Computed values

Formula  Space group  Functional  Cell volume per atom [Å^3/atom]
orthorhombic RhSn12Ge2TaO32  Fmmm  HSE06  11.6
cubic Rh3Ge  Pm-3m  r2SCAN+rVV10  13.7
monoclinic GaCuLaSrO5  Cm  r2SCAN  13.6
tetragonal Ga2Ca3N4  I4_1/acd  r2SCAN  13.8